formula, case, theory, remark, "binding energy (positive if bound) relative to interstitial F 6.1 Å into the amorphous InGaZn4O7, Fermi level at the VBM of amorphous InGaZn4O7 [eV]", "binding energy of F relative to interstitial F at 6.1 Å into the amorphous InGaZn4O7, positive for bound, EF at the a-InGaZn4O7 midgap [eV]", "binding energy versus interstitial F 6.1 Å into amorphous InGaZn4O7, positive if bound, n-type limit with EF at the a-InGaZn4O7 CBM [eV]"
V_O + F near the interface of a-HfO2 on a-InGaZn4O7, 1.8 Å into the amorphous InGaZn4O7 from interface 1, r2SCAN meta-GGA, one site in one model; a lower structure may be missing; not checked against measurements, 0.97, 0.97, 0.97